Computed values

* Y2WO6 in P212121: HSE06 hybrid DFT ε(0) 18.0
* (102) TaW7 surface in P4/mmm: r2SCAN meta-GGA surface energy 3.72 J/m2
* LiNdTi2O6 in Pmc2_1: HSE06 hybrid DFT (remark: 4f levels left out) computed bandgap 4.73 eV
* Pd2Sc23Ga7O48 in P1: HSE06 hybrid DFT E_form -3.10 eV/atom
* Fe4CoGa2 in R-3m: r2SCAN meta-GGA mass per unit volume 8.26 g/cc, energy relative to competing phases 64 meV atom⁻¹, atomisation energy per atom 4.25 eV/atom, Fermi-level density of states 0.61 per eV per atom
* zircon-type calcium chromate(VI): r2SCAN+rVV10 mass per unit volume 3.22 g/cc, energy relative to competing phases -167 meV atom⁻¹, atomisation energy per atom 5.46 eV/atom [expt.: density 3.12 g/cm³]
* (110) ScMoGa6 surface in Cmmm: RPBE ΔE_ads(CO) at the RPBE level -1.76 eV
* (10-1) Ti2GaGeC surface in P2_1/m: r2SCAN meta-GGA surface energy 1.38 J/m2
* RuIr4 in I4/m: r2SCAN meta-GGA bulk modulus B0 372 GPa
* TiSi2N4 in R-3m: r2SCAN meta-GGA net magnetization 0.00 Bohr magnetons per atom
* Li3B3Te2O12 in Ia-3d: HSE06 hybrid DFT computed min. direct gap 5.18 eV
* (11-20) ordered BSe0.5S0.5 surface in R3m: r2SCAN meta-GGA surface energy 0.92 J/m2
* Na2ZnSiO4 in Pc: DD-r2SCANH with spin-orbit coupling DD-r2SCANH minimum direct gap minus fundamental gap 0.20 eV
* AlGeTe in P-3m1: DD-r2SCANH with spin-orbit coupling computed bandgap 1.37 eV
* BaCa2Ru2O7 in P4_2/mnm: r2SCAN+rVV10 (remark: the magnetic order is undecided) maximum magnetic moment on an individual atom 1.09 μ_B, Js 0.31 T, abs(P(EF)) 92 %, magnetic energy difference ΔE = E_other − EFM (lowest-energy other order) 0.0 meV per magnetic atom
* chalcopyrite BeSiN2 in I-42d: r2SCAN meta-GGA CB to CB+1 separation ΔE at the CBM k-point 2.72 eV, smallest separation ΔE_min to the next band for near-edge hole states 0.00 eV, effective hole mass mh* along the direction of smallest mass 1.10 mₑ, hole effective mass in the heaviest direction 1.10 mₑ, depth of the highest opposite-spin valence state below the valence band maximum 0.00 eV, VB1–VB2 splitting at the VBM 0.02 eV